DFT results

r2SCAN+rVV10 run on CuI (space group P4/nmm), +1% uniaxial strain along [110] finished: lowest optical phonon frequency at Γ (imaginary shown as negative) = -27.91 cm^-1
DFT-LDA run on ScTaO4 (space group P21), +1.5% biaxial strain in the (100) plane finished: ΔE vs. the undeformed cell = 6.229 meV/atom, average in-plane stress (tensile positive) = 6.216 GPa
DFT (PBEsol) run on Mg3ZnO4 (space group R-3m) (remark: doubtful: it includes the strain energy of another functional's geometry) finished: energy relative to the P21/m phase = 1.81 meV/atom
MACE-MPA-0 (machine-learned potential) run on Fe2Ni (space group I4/mmm), -1.6% biaxial strain parallel to (001) finished: volume per atom = 11.4 Å^3/atom